| crystal | system | functional | remark | segregation energy at the most stable site, relative to the most stable site in bulk Ru (negative = bound) [eV] |
|---|---|---|---|---|
| B solute at the hcp Ru (21-31) twin boundary | 1.07 solute atoms per nm² | RPBE | the same calculation in r2SCAN missed its lab check | -2.09 |